DFT results

1. GeSb2Te4 (R-3m), (10-11) surface, 7.3 Å film: PBEsol surface energy γ 0.3 J/m^2
2. MgZn5O6 (Cm), Cu substituting for Zn (site 1 of 5), 1 in 15: PBE net magnetic moment of the simulation cell (spin only) 1 Bohr magnetons, largest local magnetic moment (spin contribution) 0.564 Bohr magnetons
3. cubic AuAgMg₂ (Fm3̄m, no. 225): PBEsol Poisson's ratio (Hill) 0.327
4. trigonal C₂Si (P3m1, no. 156): WC (remark: doubtful: it includes the strain energy of another functional's geometry) heat of formation 0.2 eV atom⁻¹
5. cubic Au (Im3̄m, no. 229), (110) surface plane, 7.0 Å film: MACE-MPA-0 (machine-learned potential) surface energy γ 0.7 J/m^2 [observed: Au (fcc, Fm-3m): mean surface energy = 1.4 J/m² (solid surface tension)]
6. hexagonal FeBC (P6₃mc, no. 186): PBE calculated band gap 0.0 eV
7. trigonal NbSi₂ (P3₁12, no. 151), Hf substitutional on Nb (Hf_Nb), 1 in 9: PBEsol substitution energy E_sub 0.2 eV
8. monoclinic BiSbS₃ (C2/m, no. 12): optB86b-vdW (remark: doubtful: it includes the strain energy of another functional's geometry) heat of formation -0.4 eV atom⁻¹
9. fluorite-type Ga₂Au, neutral interstitial H (Hᵢ), 24-atom cell: r²SCAN electronic density of states near the Fermi level (within about 0.4 eV) 0.257 states/eV per atom
10. orthorhombic SiGe₇ (Amm2, no. 38): HSEsol calculated HOMO-LUMO energy gap ΔEHL 0.000 eV
11. rock-salt PbSe (Fm-3m), (001) surface, 12.4 Å film: SevenNet-l3i5 (machine-learned potential) surface energy γ 0.1 J/m^2
12. orthorhombic Ga₂NbScSb₂ (Amm2, no. 38), (010) surface plane, 3.9 Å film: PBEsol electron work function 4.4 eV